Simulation summary

bare copper (111) vs. F-terminated amorphous Al2O3 (7.2 F per nm²), initial uptake of tetrakis(tert-butoxo)hafnium with no inhibitor, precursor partial pressure 10 Pa by transition-state theory on rev-vdW-DF2//r2SCAN+rVV10 (no better than guessing on published processes) (remark: this method missed its lab check on sticking probabilities; first steps on ideal surfaces, not a film's selectivity; one patch of a glass that a learned potential made; the limits are for a further step that takes 1 s or no time; the slab has a lower form; this approach missed its lab check on selectivity; uptake on fluorinated Al2O3 may be too high) -> lower bound on log10[r(Cu(111))/r(fluorinated Al2O3)] at 250 °C -7.8, lower bound on log10[r(Cu(111))/r(fluorinated Al2O3)] at 350 °C -9.7, upper limit of the common logarithm of the uptake rate on Cu(111) relative to fluorine-terminated Al2O3 at 250 °C -4.9, upper limit of the common logarithm of the uptake rate on Cu(111) relative to fluorine-terminated Al2O3 at 350 °C -5.4